Computed values

compound, system, functional, mean distance from Al to 4 O neighbours (for the defect's Al) [Å], mean distance from F to 2 Y neighbours (for the defect's F) [Å]
C-type yttria, "Al–F complex (Al_Y–F_O), defect charge 0, C1 point symmetry", PBEsol at r²SCAN's lattice, 1.868, 2.272